Simulation summary

Within r2SCAN+rVV10//rev-vdW-DF2, splitting of chemisorbed CH3CHCH2 into adsorbed CH2CHCH2 and a hydrogen adatom on Al-terminated Ni2Al3(10-11) (remark: not checked against measurements) is found to have a reaction energy (each species adsorbed separately) of -0.07 eV.

bond cleavage in HCHO* to yield HCO* and H* on Ir(111) with an acetylacetonate adlayer of 3.1 ligands nm⁻² (1.61 nm² cell, acac: acetylacetonate) was studied in RPBE//rev-vdW-DF2 (remark: not checked against measurements; the layer rearranges into a higher form than its reference, and a lower one may exist; the layer rearranges into a lower form than its reference; the layer has a lower arrangement that the search missed; the search may have missed a lower arrangement of the layer), where its reaction energy (each species adsorbed separately) equals -0.18 eV.

The reaction N-H* + N-Ta(NH2)4* → (N)2Ta(NH2)3* + NH3 (condensation; following N-H* + TaCl5 → N-TaCl4* + HCl and then N-TaCl4* + NH3 → N-TaCl3(NH2)* + HCl and then N-TaCl3(NH2)* + NH3 → N-TaCl2(NH2)2* + HCl and then N-TaCl2(NH2)2* + NH3 → N-TaCl(NH2)3* + HCl and then N-TaCl(NH2)3* + NH3 → N-Ta(NH2)4* + HCl; the grafted Ta is bonded to one NH of the surface) on β-Si3N4(0001) functionalized with 6.0 NH2 and 6.0 NH per square nanometer (calculated in a cell of 1.50 square nanometers) was studied in RPBE//r2SCAN+rVV10 (remark: not checked against measurements; may be largely strain), where its reaction energy (to the separated products) equals 0.53 eV, its reaction energy (to the adsorbed products, before desorption) equals 0.93 eV and its desorption energy of the gaseous product equals -0.39 eV.

Within rev-vdW-DF2 on r2SCAN+rVV10 geometries, the reaction Zn-O + HF → Zn-F + H-O of one molecule with one Zn-O bond in Zn2SiO4 in the amorphous state (mean from a sample of 3 typical bonds) (remark: the same calculation in r2SCAN+rVV10 missed its lab check on reaction energies; a learned potential made the glass; the search is unsure in glasses with a metal; many such bonds gave no path; at some sites the attacked bond doesn't fully break) is found to have a reaction energy (from the free gas and the empty glass, negative if favourable) of 0.74 eV.

the elementary step SiH2I2* → SiH2I* + I* on NbSi2(10-12) (Si termination) with CH3 pre-adsorbed at 7.8 per nm² (1.53 nm² of surface per periodic cell) was studied in optB88-vdW//rev-vdW-DF2 (remark: not checked against measurements; the surface itself rearranges; an adsorbed state may be short-lived; it may split as it lands; may include a further rebuilding of the surface), where its reaction energy (each species adsorbed separately) equals -0.60 eV.

The reaction In-O + CH3OH → In-OCH3 + H-O of one molecule with one In-O bond in In2O3 in the amorphous state (lowest value found among bonds of this type) was studied in rev-vdW-DF2 on r2SCAN+rVV10 geometries (remark: the same calculation in r2SCAN+rVV10 missed its lab check on reaction energies; a learned potential made the glass; the search is unsure in glasses with a metal; the attacked bond doesn't fully break), where its reaction energy (from the free gas and the empty glass, negative if favourable) equals 1.12 eV.

SiH3CH3(ads) → SiH2CH3(ads) + H(ads) on TiSi2(111) (C54 phase, Si termination, Si precoverage 8.8 nm⁻²) (1.36 nm² of surface per periodic cell) was studied in RPBE//rev-vdW-DF2 (remark: not checked against measurements), where its reaction energy (each species adsorbed separately) equals -0.54 eV.

The etch step (*C)2CH2 + H(g) → (*C)CH3 + *C• (H• breaking the C-C back bond; once the site has reacted with 1 H2) on diamond(111), with one H on each top C atom (0.88 nm² cell) was studied in HSE06-D3(BJ)//r2SCAN+rVV10 (remark: not checked against measurements; its electronic state is in doubt), where its reaction energy (from the separated reactants to the product) equals -1.20 eV.

The reaction Ge-O + HCl → Ge-Cl + H-O of one molecule with one Ge-O bond in GeO2 in the amorphous state (attack at the Ge of one GeO4 unit, 1.74 Å bond picked for low final-state energy, leaving O shared by 2 Ge with a bridging angle of 136°) was studied in rev-vdW-DF2 on r2SCAN+rVV10 geometries (remark: the same calculation in r2SCAN+rVV10 missed its lab check on reaction energies; a learned potential made the glass; the attacked bond doesn't fully break), where its reaction energy (from the free gas and the empty glass, negative if favourable) equals -0.91 eV.

Within r2SCAN on r2SCAN+rVV10 geometries, the reaction Si-O + H2 → Si-H + H-O of one molecule with one Si-O bond in Si4O5N2 in the amorphous state (one bond picked for low TS energy, r = 1.69 Å, attacked Si coordination: 3 N + 1 O, leaving O coordination: 2 Si, angle at leaving atom: 94°) (remark: the same calculation in r2SCAN+rVV10 missed its lab check on reaction energies; a learned potential made the glass) is found to have a reaction energy (from the free gas and the empty glass, negative if favourable) of 0.05 eV.

CHCHCCHCH(ads) → CHCHCCHC(ads) + H(ads) on HfSi(210) (Si termination, b < c < a setting) was studied in rev-vdW-DF2 (remark: not checked against measurements), where its reaction energy (each species adsorbed separately) equals 0.15 eV.

Within rev-vdW-DF2, the reaction Si3H8* → SiH3SiH2* + SiH3* on Si-terminated tetragonal MoSi2(112) precovered with 3.6 (Cp) per nm² (1.65 nm² of surface per periodic cell) (remark: not checked against measurements; the layer rearranges into a higher form than its reference, and a lower one may exist; the search may have missed a lower arrangement of the layer) is found to have a reaction energy (each species adsorbed separately) of 0.13 eV.

Within RPBE//rev-vdW-DF2, the reaction SiHI2* → SiHI* + I* on Ru/Si-terminated CsCl-type RuSi(110) precovered with 14.4 Si per nm² (0.97 nm² of surface per periodic cell) (remark: not checked against measurements; the surface itself rearranges) is found to have a reaction energy (each species adsorbed separately) of -0.18 eV.

The etch step *TiF + *O + HF(g) + H2O(g) → *TiF-F + *O-H + H2O(g) (HF splitting its H-F bond over TiF and O, with H2O as the proton's relay) on F-terminated rutile TiO2(110) with terminal and bridging fluorine densities of 5.2 and 5.2 nm⁻², respectively (simulation cell with a 1.15 nm² cross-section parallel to the surface) was studied in HSE06-D3(BJ)//r2SCAN+rVV10 (remark: not checked against measurements; sensitive to the slab's thickness; the product is barely a minimum; the surface is metastable, as it has a lower form), where its reaction energy (from the separated reactants to the adsorbed products, before desorption) equals 0.29 eV.

Within ωB97M-V//r2SCAN+rVV10 with a CCSD(T) cluster correction, the reaction O-SiH2(NEt2)* + OH → O-SiH2(OH)* + NEt2 (ligand's substitution by a radical; following O-H* + SiH2(NEt2)2 → O-SiH2(NEt2)* + HNEt2; the grafted Si is bonded to one O of the surface) on hydroxylated (101) surface of α-cristobalite SiO2, 4.9 OH nm⁻², all single silanols (cell cross-section 1.63 nm² parallel to the surface) (remark: not checked against measurements) is found to have a reaction energy (from the separated reactants to the separated products) of -1.19 eV, a reaction energy (from the separated reactants to the adsorbed products, before desorption) of -1.94 eV and a desorption energy of the gaseous product of 0.76 eV.

Within optB88-vdW//rev-vdW-DF2, the reaction CH3CH2I* → C2H5* + I* on Mo(110) precovered with 4.5 N(CH3)2 per nm² (1.12 nm² cell) (remark: not checked against measurements; the program warned about an electronic state; the layer rearranges into a higher form than its reference, and a lower one may exist) is found to have a reaction energy (each species adsorbed separately) of -1.53 eV.

Within r2SCAN+rVV10//rev-vdW-DF2, the decomposition of surface-bound POF3 to surface-bound PF3 and oxygen adatom on Rh(100) (remark: not checked against measurements) is found to have a reaction energy (each species adsorbed separately) of -0.44 eV.

The etch step (*Si)2CF2 → the surface without it + CF2(g) (CF2 leaving; once the site has reacted with 1 F2; C in place of the reacting Si atom) on F-terminated Si(100)-(2×1) (one F per dimer atom) (computational cell spanning 1.18 nm² in the surface plane) was studied in HSE06-D3(BJ)//r2SCAN+rVV10 (remark: r2SCAN+rVV10 missed its lab check on desorption), where its reaction energy (to the separated products) equals 3.37 eV.

The reaction Ga(CH3)2* → GaCH3* + CH3* (decomposition of an adsorbed fragment; the group's CH3 moves to a surface Ge atom that is three or more bonds from its site, and its Ga atom bonds to a surface Ge atom that is two bonds from its site) at the two atoms of one dimer (Ge-Ga(CH3)2 and Ge-CH3) on clean Ge(001)-(2×1) apart from the reaction site (cell cross-section 2.56 nm² parallel to the surface) was studied in rev-vdW-DF2//r2SCAN+rVV10 (remark: not checked against measurements), where its reaction energy equals -0.21 eV and its reaction energy (to the product, at the best site found) equals -0.60 eV.

Within RPBE//rev-vdW-DF2, the reaction tmeda* → CH3N(CH3)CH2CHN(CH3)CH3* + H* on Al-terminated NiAl(100) (tmeda: tetramethylethylenediamine) (remark: not checked against measurements) is found to have a reaction energy (each species adsorbed separately) of -0.51 eV.

Within rev-vdW-DF2, the reaction SiH3CH3* → CH3* + SiH3* on Si-terminated PtSi(011) (axes b < a < c) precovered with 6.3 Cl per nm² (1.58 nm² of surface per periodic cell) (remark: not checked against measurements; the surface itself rearranges) is found to have a reaction energy (each species adsorbed separately) of 0.39 eV.

Within r2SCAN+rVV10//rev-vdW-DF2, the reaction Pt(CH3)(CO)2* → Pt(CO)2* + CH3* on Pt(111) (remark: this method puts whole depositions too far uphill; a ligand is bound by another atom than usual) is found to have a reaction energy (each species adsorbed separately) of -0.09 eV.

Within r2SCAN on r2SCAN+rVV10 geometries, the reaction Si-O + H2S → Si-SH + H-O of one molecule with one Si-O bond in Si2N2O in the amorphous state (a single typical 1.61 Å bond between the attacked Si (bound to 1 O, 3 N) and the leaving O (bound to 2 Si, bond angle 163°)) (remark: the same calculation in r2SCAN+rVV10 missed its lab check on reaction energies; a learned potential made the glass; other bonds change too) is found to have a reaction energy (from the free gas and the empty glass, negative if favourable) of 3.24 eV.

The etch step SF4(g) → 2 F (each on 1 In) + SF2 (on 1 P) (SF4 breaking its S-F bond) on clean (110) surface of InP (simulation cell with a 1.47 nm² cross-section parallel to the surface) was studied in HSE06-D3(BJ)//r2SCAN+rVV10 (remark: not checked against measurements), where its reaction energy (from the separated reactants to the product) equals -1.35 eV.

Within optB88-vdW//rev-vdW-DF2, the reaction Ti(CH3CH(CH3)O)* → Ti(CH3CH(CH2)O)* + H* on Si/Ti-terminated Ti5Si3(0001) (remark: this method puts whole depositions too far uphill; the program warned about an electronic state) is found to have a reaction energy (each species adsorbed separately) of -1.46 eV.

The reaction Br* + H* → HBr(g) (recombinative desorption) at the two atoms of the upper terrace's last dimer (Si-Br and Ge-H) on otherwise uncovered (2×1) Si(001) with SB steps in the rebonded configuration (cell cross-section 4.73 nm² parallel to the surface) was studied in r2SCAN+rVV10 (remark: not checked against measurements; a structure isn't fully relaxed; the steps were kept buckled, though a level form with spins is lower in some methods), where its reaction energy (to the adsorbed products, before desorption) equals 2.38 eV.

The reaction CH3* + H* → CH4(g) (recombinative desorption) at two top atoms that face each other across a trough (In-CH3 and As-H) on otherwise clean InAs(110) (1.57 nm² cell) was studied in r2SCAN+rVV10 (remark: not checked against measurements), where its reaction energy (to the separated products) equals -0.81 eV, its reaction energy (to the adsorbed products, before desorption) equals -1.01 eV and its desorption energy of the gaseous product equals 0.20 eV.

The reaction As-As + HF → As-F + H-As of one molecule with one As-As bond in As2Se3 in the amorphous state (at one 2.57 Å bond picked for a low product, with the attacked As bonded to 2 Se and 1 As, and the leaving As to 2 Se and 1 As at angles of 97° and 98° to the bond) was studied in PBE0-D3(BJ) on r2SCAN+rVV10 geometries (remark: the same calculation in r2SCAN+rVV10 missed its lab check on reaction energies; a learned potential made the glass), where its reaction energy (from the free gas and the empty glass, negative if favourable) equals 0.12 eV.

Within RPBE//r2SCAN+rVV10, the reaction O-H* + ZrI4 → O-ZrI3* + HI (first ligand exchange) on hydroxylated monoclinic HfO2(-111), with 2.3 terminal OH and 2.3 bridging OH per nm² (calculated in a cell of 1.31 square nanometers) (remark: not checked against measurements; other bonds change too) is found to have a reaction energy (from the separated reactants to the separated products) of 0.19 eV, a reaction energy (from the separated reactants to the adsorbed products, before desorption) of 0.23 eV and a desorption energy of the gaseous product of -0.04 eV.

Within optB88-vdW//rev-vdW-DF2, the reaction SiH2I2* → SiH2I* + I* on Si-terminated IrSi(011) (axes b < a < c) precovered with 8.3 I per nm² (1.57 nm² of surface per periodic cell) (remark: not checked against measurements; the layer rearranges into a higher form than its reference, and a lower one may exist; an adsorbed state may be short-lived) is found to have a reaction energy (each species adsorbed separately) of 1.56 eV.

Within RPBE//rev-vdW-DF2, the reaction TiCpCl2* → TiCl2* + (Cp)* on Si-terminated TiSi(210) (axes b < c < a) (remark: this method puts whole depositions too far uphill) is found to have a reaction energy (each species adsorbed separately) of 0.48 eV.

Within rev-vdW-DF2, the reaction Al(CH3CH(CH2)CH3)2Cl* → Al(CH3CH(CH2)CH3)2* + Cl* on Al/Cu-terminated θ-CuAl2(101) (remark: this method puts whole depositions too far uphill) is found to have a reaction energy (each species adsorbed separately) of 0.03 eV.